Simulation summary

Formula  Space group  Theory  Shear modulus [GPa]  Young's modulus [GPa]
Ta7S12  C2/m  r²SCAN+D4  35  90
tetragonal PbBiS2F  No. 129  r²SCAN+rVV10  26  68
triclinic Li7TaO6  No. 1  r2SCAN  65  160
Mo2Co  I4/mcm  r2SCAN  118  306
monoclinic TaW15B16  No. 5  r2SCAN  207  521
trigonal ZnMnB4C16N16  No. 164  r²SCAN+rVV10  8  20
orthorhombic HfMoAl  No. 38  r2SCAN  71  186
cubic YSc3O6  No. 206  r2SCAN  79  207
orthorhombic CsLaCdSe3  No. 63  r²SCAN+rVV10  15  36
tetragonal Y2Ag3  No. 139  r2SCAN  27  73
tetragonal La5SbTe4  No. 139  r²SCAN+rVV10  28  72
tetragonal Ir2ZrIn  No. 139  r2SCAN  97  252